| crystal | symmetry | functional | remark | result |
|---|---|---|---|---|
| Ba2Fe2OS2F2 | #139 | r²SCAN | without scattering by spins | lattice thermal conductivity along the a axis at room temperature from the Boltzmann transport equation with r2SCAN 3.88 W m⁻¹ K⁻¹; lattice thermal cond. κ_latt ∥ b (T = 300 K, r2SCAN, Boltzmann eq.) 3.88 W m⁻¹ K⁻¹; κ_L along c at room temperature (r2SCAN-BTE) 2.01 W m⁻¹ K⁻¹; average lattice thermal conductivity κ_L at room temperature without isotope scattering (Boltzmann transport equation, r2SCAN) 3.27 W m⁻¹ K⁻¹; r2SCAN-BTE phonon thermal conductivity at room temperature, maximised over all directions 3.88 W m⁻¹ K⁻¹ |
| La4Rh2Br3 | #164 | r2SCAN+D4 | without scattering by electrons; metallic, and in good metals electrons carry most of the heat; the lattice part leaves out scattering by electrons, so may be too high | lattice thermal conductivity along the a axis at room temperature from the Boltzmann transport equation with r2SCAN 2.48 W m⁻¹ K⁻¹; lattice thermal cond. κ_latt ∥ b (T = 300 K, r2SCAN, Boltzmann eq.) 2.48 W m⁻¹ K⁻¹; κ_L along c at room temperature (r2SCAN-BTE) 0.32 W m⁻¹ K⁻¹; average lattice thermal conductivity κ_L at room temperature without isotope scattering (Boltzmann transport equation, r2SCAN) 1.77 W m⁻¹ K⁻¹; r2SCAN-BTE phonon thermal conductivity at room temperature, maximised over all directions 2.48 W m⁻¹ K⁻¹ |
| rock-salt strontium polonide | - | r²SCAN | - | lattice thermal conductivity along the a axis at room temperature from the Boltzmann transport equation with r2SCAN 6.29 W m⁻¹ K⁻¹; lattice thermal cond. κ_latt ∥ b (T = 300 K, r2SCAN, Boltzmann eq.) 6.29 W m⁻¹ K⁻¹; κ_L along c at room temperature (r2SCAN-BTE) 6.29 W m⁻¹ K⁻¹; phonon mean free path at 50% cumulative lattice thermal conductivity at room temperature (BTE, r2SCAN) 30.9 nm; average lattice thermal conductivity κ_L at room temperature without isotope scattering (Boltzmann transport equation, r2SCAN) 6.30 W m⁻¹ K⁻¹; relative weight of four-phonon processes in the scattering of heat-conducting phonons at room temperature (r2SCAN Boltzmann transport) 14.8 % |
| BaPbTeO6 | P312 | r²SCAN | - | lattice thermal conductivity along the a axis at room temperature from the Boltzmann transport equation with r2SCAN 4.41 W m⁻¹ K⁻¹; lattice thermal cond. κ_latt ∥ b (T = 300 K, r2SCAN, Boltzmann eq.) 4.41 W m⁻¹ K⁻¹; κ_L along c at room temperature (r2SCAN-BTE) 2.74 W m⁻¹ K⁻¹; phonon mean free path at 50% cumulative lattice thermal conductivity at room temperature (BTE, r2SCAN) 28.5 nm; average lattice thermal conductivity κ_L at room temperature without isotope scattering (Boltzmann transport equation, r2SCAN) 3.87 W m⁻¹ K⁻¹; relative weight of four-phonon processes in the scattering of heat-conducting phonons at room temperature (r2SCAN Boltzmann transport) 6.7 % |
| Sc6WO12 | #148 | r²SCAN | - | lattice thermal conductivity along the a axis at room temperature from the Boltzmann transport equation with r2SCAN 5.42 W m⁻¹ K⁻¹; lattice thermal cond. κ_latt ∥ b (T = 300 K, r2SCAN, Boltzmann eq.) 5.42 W m⁻¹ K⁻¹; κ_L along c at room temperature (r2SCAN-BTE) 7.03 W m⁻¹ K⁻¹; phonon mean free path at 50% cumulative lattice thermal conductivity at room temperature (BTE, r2SCAN) 50.9 nm; average lattice thermal conductivity κ_L at room temperature without isotope scattering (Boltzmann transport equation, r2SCAN) 5.97 W m⁻¹ K⁻¹; relative weight of four-phonon processes in the scattering of heat-conducting phonons at room temperature (r2SCAN Boltzmann transport) 7.9 % |
| CsNdZnTe3 | Cmcm | r²SCAN | - | lattice thermal conductivity along the a axis at room temperature from the Boltzmann transport equation with r2SCAN 1.24 W m⁻¹ K⁻¹; lattice thermal cond. κ_latt ∥ b (T = 300 K, r2SCAN, Boltzmann eq.) 0.31 W m⁻¹ K⁻¹; κ_L along c at room temperature (r2SCAN-BTE) 0.69 W m⁻¹ K⁻¹; phonon mean free path at 50% cumulative lattice thermal conductivity at room temperature (BTE, r2SCAN) 10.2 nm; average lattice thermal conductivity κ_L at room temperature without isotope scattering (Boltzmann transport equation, r2SCAN) 0.75 W m⁻¹ K⁻¹; relative weight of four-phonon processes in the scattering of heat-conducting phonons at room temperature (r2SCAN Boltzmann transport) 14.9 % |
| HfGeO4 | I41/a | r²SCAN | - | lattice thermal conductivity along the a axis at room temperature from the Boltzmann transport equation with r2SCAN 13.83 W m⁻¹ K⁻¹; lattice thermal cond. κ_latt ∥ b (T = 300 K, r2SCAN, Boltzmann eq.) 13.83 W m⁻¹ K⁻¹; κ_L along c at room temperature (r2SCAN-BTE) 9.72 W m⁻¹ K⁻¹; phonon mean free path at 50% cumulative lattice thermal conductivity at room temperature (BTE, r2SCAN) 57.0 nm; average lattice thermal conductivity κ_L at room temperature without isotope scattering (Boltzmann transport equation, r2SCAN) 12.58 W m⁻¹ K⁻¹; relative weight of four-phonon processes in the scattering of heat-conducting phonons at room temperature (r2SCAN Boltzmann transport) 2.0 % |
| ordered CdTe0.5Se0.5 | #160 | r2SCAN+rVV10 | - | lattice thermal conductivity along the a axis at room temperature from the Boltzmann transport equation with r2SCAN 3.44 W m⁻¹ K⁻¹; lattice thermal cond. κ_latt ∥ b (T = 300 K, r2SCAN, Boltzmann eq.) 3.44 W m⁻¹ K⁻¹; κ_L along c at room temperature (r2SCAN-BTE) 3.43 W m⁻¹ K⁻¹; phonon mean free path at 50% cumulative lattice thermal conductivity at room temperature (BTE, r2SCAN) 85.7 nm; average lattice thermal conductivity κ_L at room temperature without isotope scattering (Boltzmann transport equation, r2SCAN) 3.47 W m⁻¹ K⁻¹; relative weight of four-phonon processes in the scattering of heat-conducting phonons at room temperature (r2SCAN Boltzmann transport) 31.9 % |
| yttrium chromite | #62 | r²SCAN | without scattering by spins | lattice thermal conductivity along the a axis at room temperature from the Boltzmann transport equation with r2SCAN 9.59 W m⁻¹ K⁻¹; lattice thermal cond. κ_latt ∥ b (T = 300 K, r2SCAN, Boltzmann eq.) 9.62 W m⁻¹ K⁻¹; κ_L along c at room temperature (r2SCAN-BTE) 9.77 W m⁻¹ K⁻¹; average lattice thermal conductivity κ_L at room temperature without isotope scattering (Boltzmann transport equation, r2SCAN) 9.69 W m⁻¹ K⁻¹; r2SCAN-BTE phonon thermal conductivity at room temperature, maximised over all directions 9.77 W m⁻¹ K⁻¹ |
| La2GeCl2 | #164 | r2SCAN+rVV10 | - | lattice thermal conductivity along the a axis at room temperature from the Boltzmann transport equation with r2SCAN 3.12 W m⁻¹ K⁻¹; lattice thermal cond. κ_latt ∥ b (T = 300 K, r2SCAN, Boltzmann eq.) 3.12 W m⁻¹ K⁻¹; κ_L along c at room temperature (r2SCAN-BTE) 1.84 W m⁻¹ K⁻¹; phonon mean free path at 50% cumulative lattice thermal conductivity at room temperature (BTE, r2SCAN) 13.9 nm; average lattice thermal conductivity κ_L at room temperature without isotope scattering (Boltzmann transport equation, r2SCAN) 2.72 W m⁻¹ K⁻¹; relative weight of four-phonon processes in the scattering of heat-conducting phonons at room temperature (r2SCAN Boltzmann transport) 11.0 % |
| Sc4In2O | #139 | r²SCAN | without scattering by electrons; metallic, and in good metals electrons carry most of the heat; the lattice part leaves out scattering by electrons, so may be too high | lattice thermal conductivity along the a axis at room temperature from the Boltzmann transport equation with r2SCAN 8.47 W m⁻¹ K⁻¹; lattice thermal cond. κ_latt ∥ b (T = 300 K, r2SCAN, Boltzmann eq.) 8.47 W m⁻¹ K⁻¹; κ_L along c at room temperature (r2SCAN-BTE) 1.99 W m⁻¹ K⁻¹; average lattice thermal conductivity κ_L at room temperature without isotope scattering (Boltzmann transport equation, r2SCAN) 6.32 W m⁻¹ K⁻¹; r2SCAN-BTE phonon thermal conductivity at room temperature, maximised over all directions 8.47 W m⁻¹ K⁻¹ |
| TiSn2O4 | #135 | r²SCAN | - | lattice thermal conductivity along the a axis at room temperature from the Boltzmann transport equation with r2SCAN 2.04 W m⁻¹ K⁻¹; lattice thermal cond. κ_latt ∥ b (T = 300 K, r2SCAN, Boltzmann eq.) 2.04 W m⁻¹ K⁻¹; κ_L along c at room temperature (r2SCAN-BTE) 5.64 W m⁻¹ K⁻¹; phonon mean free path at 50% cumulative lattice thermal conductivity at room temperature (BTE, r2SCAN) 21.5 nm; average lattice thermal conductivity κ_L at room temperature without isotope scattering (Boltzmann transport equation, r2SCAN) 3.27 W m⁻¹ K⁻¹; relative weight of four-phonon processes in the scattering of heat-conducting phonons at room temperature (r2SCAN Boltzmann transport) 15.3 % |